| Crystal | Symmetry | Case | Method | Remark | Result | measured |
|---|---|---|---|---|---|---|
| Sr3Bi2 | P-3m1 | (11-20) surface, 8.4 Å film | DFT-r2SCAN | - | surface energy γ 0.54 J m-2 | - |
| SeS | P212121 | Sb substituting for S (site 2 of 2), 1 in 16 | rVV10 | - | total spin moment ms of the cell 1 μB; largest on-site spin moment 0.232 μB | - |
| La2ZnIn intermetallic | P4/mmm | (110) face, 10.6 Å film | DFT-r2SCAN | doubtful: the cells may differ in a second way, such as a distortion that only some of them made, so their differences needn't come from the stated change | surface energy γ 0.81 J m-2 | - |
| AsBiSc4Se2 | P2/m | S_Se (site 2 of 2), 1 in 8 | MS-B86bl | - | density of states within about 0.4 eV of the Fermi energy 0.414 states/eV per atom | - |
| Mn2Al3Cd9 intermetallic | C2 | - | DFT-PBEsol | - | net magnetic moment μ 0.38 μ_B/atom | - |
| Au8Cu intermetallic | I4/mmm | (001) face, 5.9 Å film | EAM (force field) | - | surface energy γ 1.27 J m-2 | - |
| SrScAgSSe2 | Cmcm | - | r²SCAN+D3(BJ)-ATM | - | me* 0.75 mₑ | - |
| NbCo4Au | F-43m | neutral Nb-on-Au antisite, 24-atom cell | DFT-r2SCAN | - | average nearest-neighbor outward relaxation at the defect site 0.008 Å; greatest distance moved by any host atom 0.039 Å | - |
| CuHg2GaSe4 (copper mercury gallium selenide) | I-42m | V_Se^{0}, 32-atom cell, from the pure elements | DFT-PBEsol | - | ΔEf 2.06 eV | - |
| RuGa intermetallic | P4/mmm | V_Ru^{0}, under -1.5% of biaxial strain in the (001) plane, 32-atom cell | DFT-PBEsol | - | average nearest-neighbor outward relaxation at the defect site -0.030 Å; greatest distance moved by any host atom 0.031 Å | - |
| BaAu11Zn intermetallic | P-1 | - | DFT-r2SCAN | - | lattice parameter a 5.542 Å; cell parameter along the b axis 7.164 Å; unit-cell parameter c 7.247 Å | - |
| chalcopyrite As2SnZn | - | - | SCAN0 | - | computed largest gap near EF 1.289 eV; computed electronic gap between occupied and empty levels 1.289 eV | band gap = 0.73 eV (chalcopyrite, at Γ) |